Simulation summary

HSE06 run on YTi6Sn4 (space group R-3m, No. 166), (10-11) face, 4.8 Å thick layer finished: theoretical energy gap = 0.00 eV
HSE06@PBE run on WMo2Se6 (space group Cm, No. 8), atomically thin sheet, layer number N = 1 finished: theoretical energy gap = 1.97 eV
HISS+SOC run on BaMgS2 (space group Pnma, No. 62), (100) face, 7.1 Å thick layer finished: theoretical energy gap = 2.92 eV
HSE06 run on Y6FeSn2 (space group P-62m), (10-10) surface, 20.9 Å film finished: theoretical energy gap = 0.00 eV